First-principles data

According to r2SCAN meta-GGA, tetragonal Ga2AgNaO4 [No. 82] has a theoretical band gap of 1.29 eV.